## polar Pca2₁ Hf0.5Zr0.5O2 containing La on 6.25% of cation sites together with compensating O-site vacancies on 1.56% of O sites, (001) epitaxial film, biaxial strain of 0%, alloy modelled by one Hf15Zr15La2O63 SQS, spatially uniform switching where the spacer layers turn polar and the polar layers turn into spacers
r2SCAN+rVV10 results
mean travel of the anions relative to the cations: 0.507 Å
effective charge of an anion over its travel: -1.96 e

## parallel bilayer PtSe2 with AbC BcA stacking, sites labeled bottom to top, uppercase for anions and lowercase for cations
HSE06 on r2SCAN+rVV10 geometries results
remark: not checked against measurements
calculated band gap: 1.4 eV

## aqueous conversion of [Zr(H2O)8]⁴⁺ (square antiprismatic, singlet) to [Zr(H2O)9]⁴⁺ (tricapped trigonal prismatic, singlet), reaction balanced with liquid water
r2SCAN-D4/SMD//B3LYP-D4 with no outer waters results
remark: not checked against measurements
standard Gibbs energy change at 25 °C: 24.5 kJ/mol

## amorphous InGaZnO4 quenched at 270 K/ps, O atom (bonded to 2 Ga and 1 Zn at 1.79 to 2.01 Å), undefected host, quenched structure no. 2
HSE06 on r2SCAN geometries results
remark: such values missed their lab check; a learned potential made the glass; the sign means little, as η is near 1
quadrupole coupling C_Q of ¹⁷O: 5.20 MHz

## Cl solute at the Σ5(210)[001] STGB in fcc Ir, solute on the Ir site 0.9 Å away from the interface plane, boundary area of 0.83 nm² per solute atom
DFT-r2SCAN results
remark: this method missed its lab check
segregation energy from a substitutional site in bulk Ir (negative if bound): -1.86 eV

## the gas-phase reaction SbH2(OtBu) → SbH2(OH) + Me2C=CH2
transition-state theory on ωB97M-V//PBE0-D3(BJ) results
remark: not checked against measurements
log10 of the high-pressure rate constant in s⁻¹ (200 °C): -12.5
log10 of the high-pressure rate constant in s⁻¹ (300 °C): -7.9
log10 of the high-pressure rate constant in s⁻¹ (400 °C): -4.7

## GaN (#216), As_N at the (111) intrinsic stacking fault, q = 0
PBEsol on r2SCAN geometries results
remark: not checked against measurements
segregation energy (on the site nearest the fault plane, negative if bound): 0.074 eV
segregation energy (on the lowest site near the fault, negative if bound): -0.011 eV

## substitutional Mo on the Ru site in amorphous Ru46W28N26, averaged over the different sites
RPBE on r2SCAN geometries results
remark: not checked against measurements; a learned potential made the glass; only 2 sites gave a value
substitution energy (against bulk Mo and bulk Ru): -0.53 eV

## O vacancy with added N near the amorphous HfO2/amorphous InGaZn4O7 interface, depth in a-InGaZn4O7 = 2.7 Å, relative to interface 1
TASK results
remark: one site in one model; the same calculation in HSE06 missed its lab check
transition level above valence band of amorphous InGaZn4O7 (0/-1): 1.13 eV

## amorphous GaZnO_x (Ga/Zn = 5/1), Ga atom (neighbours O at 1.80, 1.82, 1.84 and 1.88 Å; nearest metal Ga at 3.01 Å; 4.89 Å from the defect) at an O vacancy (charge +1; the missing O was bonded to 3 Ga; nearest metals Ga at 1.8 Å, Ga at 2.1 Å, Ga at 2.6 Å, Ga at 3.1 Å and Ga at 3.1 Å)
DFT-r2SCAN results
remark: not checked against measurements; a learned potential made the glass; this method's Ga and In couplings were 30 to 70% too small in two measured radicals; the isotropic part lacks core polarization; this form is never the stable one in HSE06
isotropic ⁶⁹Ga hyperfine coupling: 25.8 MHz
principal ⁶⁹Ga hyperfine value (smallest in size): 24.5 MHz
principal ⁶⁹Ga hyperfine value (middle in size): 25.0 MHz
principal ⁶⁹Ga hyperfine value (largest in size): 27.9 MHz

## monolayer H-WTe2 on a polar monolayer of α-In2Se3, 2×2 on √3×√3 cells, rotated by 30°, the polar layer strained to fit, the polar layer's dipole towards H-WTe2, which lies on its fourfold side
HSE06-D3(BJ) on r2SCAN+rVV10 geometries results
remark: not checked against measurements
electrostatic potential step (vacuum above minus below): 1.425 V

## NH2 adsorbed on silicon (100)-(2×1) terminated with one Cl per dimer atom, undissociated, 0.85 molecules/nm²
r2SCAN+rVV10 results
remark: at best metastable, as a reacted form is lower in r2SCAN+rVV10; a bond of the surface opens
shortest bond from adsorbate N to surface Si: 1.72 Å
largest change in N-H bond length on adsorption: -0.011 Å

## amorphous InZnO_x (In/Zn = 5/1), O atom (bonded to 3 In; 2.87 Å from the defect) at an O vacancy holding two H (charge +2; as one H on metal and a hydroxyl; the missing O was bonded to 4 In and 1 Zn; nearest metals Zn at 2.0 Å, In at 2.3 Å, In at 2.6 Å, In at 2.7 Å and In at 2.8 Å)
HSE06 on r2SCAN geometries results
remark: such values missed their lab check; a learned potential made the glass
quadrupole coupling C_Q of ¹⁷O: 5.50 MHz

## clean (110)-oriented RuAl surface, N atom (bonded to 2 C and Al) of intact adsorbed Al(NMe2)3, at a coverage of 1.00/nm²
PBEsol ΔSCF on r2SCAN+rVV10 geometries results
remark: its lab check passed, but had no case like this
core-level N 1s binding energy (from the Fermi level, calibrated to one measured line): 398.18 eV

## Al(C2H5)2Cp adsorbed on Al-terminated Al3Ti(110)
rev-vdW-DF2 results
shortest bond from adsorbate Al to surface Al: 2.91 Å
shortest bond from adsorbate Al to surface Ti: 3.14 Å
shortest bond from adsorbate C to surface Al: 2.49 Å
longest Al-C bond length within the adsorbate: 2.23 Å
longest C-C bond length within the adsorbate: 1.54 Å

## Cu (#225), Mg_Cu + H_i defect complex, 108-site supercell, pair separation 2.02 Å, 4 common host neighbors, H coordinated by 5 Cu
DFT-r2SCAN results
shortest H-Cu distance: 1.72 Å

## the gas-phase dissociation ZnCl(hfac)⁻ → Zn(hfac)⁻ + Cl, hfac: hexafluoroacetylacetonato
ωB97M-V//ωB97X-D3(BJ) results
remark: not checked against measurements
dissociation energy at 0 K: 4.29 eV

## a-SiCN:H with 39 at.% H (modeled as Si36N22C28H54), reaction Si-N + CH3OH → Si-OCH3 + H-N of one molecule with one Si-N bond, for a single 1.75 Å bond selected for its low transition-state energy, attacked Si coordinated by 1 H and 3 N, leaving N by 3 Si at 113° and 122° to that bond
transition-state theory on r2SCAN+rVV10 results
remark: not checked against measurements; the glass is a bond-switching model; the highest of 2 saddles; no tunnelling or back reaction
log10 of the prefactor in s⁻¹ (including the zero-point term, 25 °C): 12.9
log10 of the rate constant in s⁻¹ (once the molecule is beside the bond, 400 °C): 4.7
log10 of the rate per bond in s⁻¹ (in equilibrium with the gas at 1 bar, 400 °C): 1.9
log10 of the prefactor in s⁻¹ (including the zero-point term, 400 °C): 11.8
log10 of the rate constant in s⁻¹ (once the molecule is beside the bond, 900 °C): 7.3
log10 of the rate per bond in s⁻¹ (in equilibrium with the gas at 1 bar, 900 °C): 3.2

## P42/nmc tetragonal Hf0.5Zr0.5O2, Al on 12.5% of cation sites, compensating O vacancies on 3.12% of O sites, polar-phase (001) in-plane lattice, ε_∥ = 0%, this phase in its lowest-energy epitaxial orientation, single quasirandom Hf14Zr14Al4O62 supercell
r2SCAN+rVV10 results
remark: the tetragonal cell is distorted, and is tetragonal only on average
volume per cation site: 32.95 Å³
mean in-plane stress (positive if tensile): 1.8 GPa

## beta-Si3N4, antimony incorporated on the nitrogen sublattice, charge +2, on the N site with 3 Si at 1.73 Å, atom: N with 3 Si at 1.86 Å and 1 Sb at 2.33 Å, 2.3 Å from the defect
DFT-r2SCAN results
Bader charge of N (ground state): -2.15 e
change in the Bader charge of N (from the perfect crystal): 0.16 e

## TaBe12 (#139), at the r2SCAN equilibrium geometry
LAK results
mean Fermi velocity: 7.68 ×10⁵ m/s

## clean (10-10)-oriented AlN surface, surface Al atom (bonded to 3 N, and to O of the adsorbate; level with the adsorbate-free surface's top heavy atom; one of 2 alike) beside reacted HCOOH (split into CHO2 (on Al) and H (on N)), at a coverage of 1.08/nm²
PBEsol ΔSCF on r2SCAN+rVV10 geometries results
remark: its lab check passed, but had no case like this; its calibration, in a metal, may not carry over; other products may be lower
core-level Al 2p3/2 binding energy (from the vacuum level of the adsorbate-free surface, calibrated to one measured line): 77.89 eV

## non-polar orthorhombic HfO2 (space group Pbcn) doped with 6.25 cat.% Si, polar-phase (111) in-plane lattice, ε_∥ = +2%, this phase in its lowest-energy epitaxial orientation, single quasirandom Hf30Si2O64 supercell
DFT-PBEsol results
remark: not checked against measurements; the polar phase is strongly distorted
energy relative to the polar Pca21 film: 15.0 meV per formula unit

## aqueous reaction H2O + H8O12Si4 (SMILES O[Si]1(O)O[Si](O)(O)O[Si](O)(O)O[Si](O)(O)O1) → Si(OH)3(OSi(OH)2(OSi(OH)2(OSi(OH)3))), solutes in molecular (undissociated) form, 1 M in pure water, implicit solvation only
LC-ωPBE-D3(BJ)/SMD//B3LYP-D4 results
remark: checked against only a few measurements
Gibbs energy of reaction at 25 °C: 20.3 kJ/mol